| Formula | Space group | Functional | Result |
|---|---|---|---|
| monoclinic Ni<sub>6</sub>PdPt<sub>3</sub> | P2<sub>1</sub>/m | r2SCAN | nearest-neighbour bond length d(Ni–Pt) 2.51 angstrom; d<sub>NN</sub>(Ni–Ni) 2.54 angstrom; nearest-neighbour bond length d(Ni–Pd) 2.57 angstrom |
| trigonal KPbVCl<sub>6</sub> | P312 | r2SCAN+U+rVV10 | nearest-neighbour bond length d(V–Cl) 2.40 angstrom; nearest-neighbour bond length d(Pb–Cl) 2.87 angstrom; nearest-neighbour bond length d(K–Cl) 3.09 angstrom |
| BaSr2IrO6 | P21/c | r2SCAN | nearest-neighbour bond length d(Ir–O) 1.93 angstrom; nearest-neighbour bond length d(Sr–O) 2.48 angstrom; nearest-neighbour bond length d(Ba–O) 2.52 angstrom |
| Sr2CuO2IBr | I4mm | r2SCAN+rVV10 | nearest-neighbour bond length d(Cu–O) 2.00 angstrom; nearest-neighbour bond length d(Sr–O) 2.58 angstrom; nearest-neighbour bond length d(Cu–Br) 3.04 angstrom; nearest-neighbour bond length d(Sr–I) 3.33 angstrom |